Pb4SSe2Te (Cccm, No. 66) was studied in DFT (LDA), where its reflectance at 589 nm equals 63.07 %, its optical constant n at 589 nm equals 6.119, its optical constant n at 193 nm equals 1.156 and its absorption index k at 193 nm equals 1.397. Within WC, an ultrathin sheet of TaMoS2Se2 (uniaxially strained by +1% along a shortest lattice vector) is found to have a density of electronic states g(E) within roughly 0.2 eV on either side of the Fermi level of 0.517 states/eV per atom. MgNiO2 (P4/mmm) was studied in hybrid DFT (HSE06), where its computed band gap equals 3.05 eV. Within PBEsol+DMFT, IrNi (Pm-3m, No. 221) is found to have a maximum dynamically screened moment of a d shell in the paramagnetic state of 0.108 μ_B, a largest instantaneous d-shell moment m_inst of 1.069 μ_B and a m*/m_band of 1.206. Zr3Rh2Pt (P4/mmm, No. 123) was studied in PET-OMAD-S (machine-learned potential), where its single-crystal elastic constant C11 equals 164.4 GPa, its single-crystal elastic constant C12 equals 168.1 GPa, its single-crystal elastic constant C13 equals 163.6 GPa, its single-crystal elastic constant C33 equals 190.3 GPa and its single-crystal elastic constant C44 equals 36.57 GPa. Within SevenNet-0 (machine-learned potential), Li2SnGeS4 (Cm, No. 8) (remark: doubtful: it relaxed to a cell whose proportions differ from the given one's by over 8%) is found to have an atomic volume of 22.2 Å³/atom. C5H4N2O2 (P21/m, No. 11) (under an applied pressure of 4 GPa) was studied in rVV10 (remark: without LO-TO splitting), where its ω_max(Γ) equals 3257 cm^-1. Pb7S3Se3Te (R3m, No. 160) was studied in DFT (PBEsol), where its heat of formation equals -0.51 eV per atom. Within rVV10, AlVCl4I2 (C2/m, No. 12) is found to have a heat of formation of -1.31 eV per atom. RbAlPH (P63mc) was studied in DFT (LDA), where its atomic volume equals 20.6 Å³/atom. Within hybrid DFT (HSE06), Mg2In3MnS8 (R-3m, No. 166) is found to have a computed band gap of 0.00 eV. Ba4Pt2AuZn (P-6m2, No. 187) ((11-20) in-plane biaxial strain of +2.4%) was studied in DFT (r2SCAN), where its atomic volume equals 40.6 Å³/atom.